Formula & Symmetry & Case & Method & Remark & Result \\
\hline
Rh on Mo's site in free-standing monolayer 2H-MoSe2 & - & - & r2SCAN+rVV10 & a lower bound, as the guest's own compounds aren't counted; not checked against measurements & neutral dopant formation energy in Mo-rich conditions with fcc Rh as the dopant reference 3.03 eV; neutral dopant formation energy in Se-rich conditions with fcc Rh as the dopant reference 0.98 eV \\
amorphous InGaZnO4 (cooled at 3 K/ps) & - & O atom (bonded to 2 In, 1 Ga and 1 Zn at 1.85 to 2.26 Å), defect-free, quenched sample 1 & r2SCAN with semicore states & such values missed their lab check; a learned potential made the glass & oxygen-17 quadrupolar coupling C_Q -3.87 MHz \\
Ba-doped monoclinic ZrO$_2$ (P21/c) with Ba on 6.25% of cation sites and charge-compensating vacancies on 3.12% of O sites & - & stress-free, one quasi-random Zr30Ba2O62 cell & DFT (LDA) & not checked against measurements & shortest pseudocubic lattice parameter 5.067 angstrom; b$_{pc}$ (a$_{pc}$ ≤ b$_{pc}$ ≤ c$_{pc}$) 5.239 angstrom; max(a$_{pc}$, b$_{pc}$, c$_{pc}$) 5.245 angstrom \\
Pb at the Σ5 (310)[001] symmetric tilt grain boundary in fcc Au & - & one solute atom per 0.54 nm² & DFT-r2SCAN & not checked against measurements & E$_{seg}$^FS (substitutional site in bulk Au → most stable site on either fracture surface, negative = bound) -1.58 eV \\
ligand-exchange equilibrium [TaO(OH)$_3$(H$_2$O)$_2$] + H$_4$SiO$_4$ ⇌ [Ta(H$_3$SiO$_4$)(OH)$_4$(H$_2$O)] + H$_2$O in water & - & ligand, in any protonation state: silicate & LC-ωPBE-D3(BJ)/SMD//B3LYP-D4 with no outer waters & not checked against measurements, and ωB97M-V/SMD's mean absolute error on binding constants is 8.1 log units & logarithmic equilibrium constant log K at 25 °C 5.5 \\
ε-Au$_3$In & - & with the a axis shorter than b & r2SCAN + Boltzmann transport & this method missed its lab check & phonon-limited electron mean free path at 295 K along the a axis, calculated as ρλ divided by the phonon-limited resistivity 9.07 nm; EMFP at 295 K, ∥ b (ρλ product / phonon-limited resistivity) 7.76 nm; electron mean free path in the c direction at 295 K, as the ρλ product over the electron-phonon resistivity 8.58 nm; electron mean free path along [100], weighted by contribution to the current, at 295 K 9.55 nm; current-weighted electron MFP along b at 295 K 8.31 nm; λ$_e$ along c (current-weighted, T = 295 K) 9.02 nm \\
clean, atomically flat fcc Ir(110) & - & 125 Å² surface cell & LAK + Boltzmann transport & the same calculation in r2SCAN missed its lab check & drift-momentum loss fraction 1 − p on electron scattering (specular = 0) 0.484; current-direction-averaged slope of film resistivity versus inverse thickness per surface, thick-film limit 3.43 μΩ cm nm; resistivity size-effect coefficient per surface, Δρ × t, thick-film limit, transport along [1$\bar{1}$0] 2.34 μΩ cm nm; resistivity size-effect coefficient per surface, Δρ × t, thick-film limit, transport along [001] 4.51 μΩ cm nm; diffuse scattering fraction 1 - p before relaxation (0 for specular scattering) 0.468; Δρ·d per surface, thick-film limit, p = 0 7.09 μΩ cm nm \\
monoclinic hafnia & - & As substituting for O, on the 4e site with 3 Hf + 1 O neighbours at a mean 2.19 Å, in the growth that favours it most, with chemical potentials relative to the elements of -0.22 eV for As and -4.67 eV for O & r2SCAN with HSE06 band edges & an unsure finite-size correction; not checked against measurements & defect formation energy at the valence band maximum (q = +5) -7.42 eV; defect formation energy at the valence band maximum (q = +4) -5.41 eV \\
bare W(110) & - & reaction hexyne → C6H9* + H* (by C-H scission; hexyne = 3-hexyne), 1.13 nm² cell, gas at 10 Pa & transition-state theory on rev-vdW-DF2//r2SCAN+rVV10 & this method missed its lab check on sticking probabilities & Arrhenius parameter E$_a$ for the rate constant from the adsorbed state at 250 °C 0.38 eV; lg(k/s⁻¹) for the reaction starting from the adsorbed state, 250 °C 9.7; lg(k$_{rev}$/s⁻¹), T = 250 °C 7.8; log10 of the reactive uptake coefficient at 250 °C 0.0 \\
oxygen adatom on C$_2$H$_5$-precovered ruthenium (0001) (2.9 × 10¹⁴ C$_2$H$_5$ per cm²) & - & 1.02 nm² cell & rev-vdW-DF2 & this method missed its lab check on clean surfaces; the search may have missed a lower arrangement of the layer & ΔE$_f$ [H$_2$O(g)/H$_2$(g) reference] -0.60 eV; E$_{ads}$ − E$_{ads}$(clean surface), positive if weaker 0.04 eV \\
perovskite SrTiO$_3$ with 3 Sr replaced by Ba in a supercell of 4 formula units & - & lowest arrangement found, (111) film at -2% biaxial strain, space group Pm & DFT-PBEsol & not checked against measurements; for one orientation of the dopants & deformation energy vs. the unstressed lattice 50.4 meV per formula unit; mean in-plane stress (positive for tension) -7.1 GPa \\
F interstitial in amorphous In-Ga-O (In:Ga = 2:1) & - & charge -1, as a fluoride ion, with F bonded to In at 2.25 Å, In at 2.25 Å, In at 2.42 Å & DFT-r2SCAN & a learned potential made the glass & highest harmonic vibrational frequency of the defect atoms (host fixed) 328 cm-1; AIM charge q(F) of that atom -0.80 e \\
Cu (copper) & Fm$\bar{3}$m & suspended (111)-oriented film, 1.24 nm in thickness,, 6 atomic layers, with 9 O atoms/nm² adsorbed in an ordered layer on the top face, 300 K, current along [10-1], by projection on atomic spheres & DFT-r2SCAN & magnetic here, unlike the bulk, perhaps spuriously; functionals differ widely on its moments & proportion of the total ballistic conductance G$_{bal}$ in the oxygen adlayer 5.9 %; relative contribution of atomic layer 1 from the top to the ballistic conductance 13.5 %; relative contribution of atomic layer 2 from the top to the ballistic conductance 14.7 %; relative contribution of atomic layer 3 from the top to the ballistic conductance 16.7 %; relative contribution of atomic layer 4 from the top to the ballistic conductance 17.0 %; relative contribution of atomic layer 5 from the top to the ballistic conductance 16.1 % \\
amorphous SiO2 with 4.1 OH per nm² & - & band of the rock of CH3 bonded to C (mixed with the O-C stretch of CH3 bonded to O; C-C stretch of CH2 bonded to C and Si; the higher in wavenumber of 2 such; one mode per cell) at the reacting site after the step O-H* + Si(nPr)(OMe)3 → O-Si(nPr)(OMe)2* + MeOH, 1.5 nm² cell & r2SCAN+rVV10 & one small patch, and a learned potential made the glass; the product may have lower forms & assigned motion's contribution to the vibrational band 24 % \\
AlBrI$_3$* → AlI$_3$* + Br* step on the Al-terminated γ-TiAl(110) slab & - & - & r2SCAN+rVV10//rev-vdW-DF2 & the same calculation in rev-vdW-DF2 missed its lab check; the slab's lower magnetic state isn't used; a reactant or product has no intact minimum & activation energy from the adsorbed reactant 0.67 eV \\
LuAu$_3$Al$_7$ & R$\bar{3}$c & r2SCAN structure & LAK + Boltzmann transport with a constant mean free path & the same calculation in r2SCAN missed its lab check; so anisotropic that a polycrystal's value can lie far from the mean & weak-field ordinary Hall coefficient at 295 K with the magnetic field along the a axis 10.9 ×10⁻¹⁰ m³/C; low-field ordinary Hall coefficient R$_H$ at 295 K for B ∥ c 5.17 ×10⁻¹⁰ m³/C; ordinary Hall coefficient R$_0$ in the weak-field limit at 295 K, averaged over directions (negative for electron-like carriers) 8.98 ×10⁻¹⁰ m³/C \\
cleavage of the Ga–P bond by aqueous OH⁻ in the Ga(OH)$_2$(H$_2$O)-PH$_2$ cluster model of GaP & - & 6 further explicit waters, etchant at 1 mol/L, hydrolysis & ωB97M-V/SMD//B3LYP-D4 & this method missed its lab check; the metal has fewer neighbors than in many solids, so may react far more easily than its film; the metal may hold too few waters; ωB97M-V's barriers on metals are below measured ones & in vacuo electronic energy contribution to the free energy of activation at 25 °C 112.7 kJ mol⁻¹; continuum solvation contribution to the Gibbs energy of activation at 25 °C -13.4 kJ mol⁻¹; ΔZPVE term in ΔG‡ (25 °C) -11.0 kJ mol⁻¹; thermal enthalpy term ΔH‡_therm of the Gibbs energy of activation at 25 °C 2.2 kJ mol⁻¹; entropic component of the activation free energy (−TΔS, 25 °C) -6.8 kJ mol⁻¹ \\
CH3CH2SH on pristine NiAl(110) & - & coverage 1.08 per nm², intact & vdW-DF2 & - & minimum S-Ni distance between adsorbate S and surface Ni 2.48 angstrom \\
(100)-oriented Si$_{0.5}$Ge$_{0.5}$ with a 2×1 surface whose dimer atoms each carry one Cl & - & etch step Cl2(g) → Cl (on the site's neighbour Ge and the site's own Ge) + Cl (on the site's own Ge), with the surface's Ge-Ge parted (the first reaction of Cl2 near the Ge-Si back bond of (*Ge)(*Si)GeCl2; once the site has reacted with 1 Cl2), at a site with one Ge that starts bonded to Cl at 2.18, Cl at 2.27, Si at 2.44 and Ge at 2.52 Å, 1.22 nm² cell & RPBE//r2SCAN+rVV10 & not checked against measurements; includes the strain of a crowded layer; one random arrangement of the alloy & energy of adsorption before reaction (negative = favourable) 0.11 eV; energy change on forming the product from the separated reactants -0.55 eV \\
otherwise Cl-covered Si(001)-2×1 with rebonded SB steps & - & reaction H* + H* → H2(g) (recombinative desorption) at two neighbouring rebonded atoms at a step's foot (Si-H and Si-H), 4.73 nm² cell & transition-state theory on RPBE//r2SCAN+rVV10 & r2SCAN+rVV10 missed its lab check on barriers & log10 of the rate constant in s⁻¹ at 400 °C -1.7; log10 of the rate constant in s⁻¹ at 600 °C 2.0; log10 of the rate constant in s⁻¹ at 800 °C 4.3; log10 of the rate constant in s⁻¹ at 1000 °C 5.9 \\
polar o-ZrO$_2$ with 6.25% of the cations replaced by Y, placed by filling adjacent cation planes normal to its b axis in turn, and 1.56% of the O sites vacant for compensation & - & stress-free, Zr30Y2O63 cell, uniform polarization reversal with oxygen crossing the cation planes, through Pbcm & DFT (LDA) & the same calculation in r2SCAN+rVV10 missed its lab check; real films switch at far lower fields & intrinsic coercive field from max. dE/dP along the path, forward switching 15.4 MV/cm; intrinsic E$_c$ from the steepest slope of the path (backward) 15.5 MV/cm \\
gas-phase reaction SnH3(OEt) → SnH3(OH) + C2H4 & - & - & transition-state theory on CCSD(T)//PBE0-D3(BJ) & not checked against measurements & log10 of the HPL rate constant k∞ in s⁻¹ at 200 °C -14.9; log10 of the HPL rate constant k∞ in s⁻¹ at 300 °C -9.8; log10 of the HPL rate constant k∞ in s⁻¹ at 400 °C -6.2 \\
silicon substituted on the zirconium site at the 180° domain wall on (100) in ferroelectric Pca2_1 ZrO$_2$ & - & with the tetragonal pattern reversed and the polar layers in register, charge 0, defect at (0, 0, 0) of the non-polar parent's cell, one defect per 51 Å² of wall, wall moving with oxygen crossing the cation plane & PBEsol on r2SCAN+rVV10 geometries & not checked against measurements; the defect partly reverses its neighbours; the wall slides freely from some places; a well on the path isn't counted & ΔE$_{barrier}$ for the DW to pass the defect, overall, easier direction 0.666 eV; maximum cumulative energy rise as the domain wall passes the defect, harder direction 0.692 eV \\
F⁻-induced Si–O bond scission in the SiO$_2$ model cluster Si(OH)F$_2$-OSiH$_3$ in water & - & 1 further explicit water, etchant at 1 mol/L, associative path & LC-ωPBE-D3(BJ)/SMD//B3LYP-D4 & this method missed its lab check; with so few waters the separated reactants lie too high, so the etchant seems too reactive & ΔG$_{RC}$ relative to isolated reactants (T = 25 °C) -20.2 kJ mol⁻¹; Gibbs free energy of the first transition state (Si-F bond formation) relative to the separated reactants at 25 °C -1.7 kJ mol⁻¹; Gibbs energy of the addition intermediate at 25 °C measured from the isolated reactants -48.6 kJ mol⁻¹; G(TS2) − G(separated reactants) for Si–O bond breaking with H transfer at 25 °C 35.9 kJ mol⁻¹; ΔG of the product complex vs. separated reactants (25 °C) -39.0 kJ mol⁻¹ \\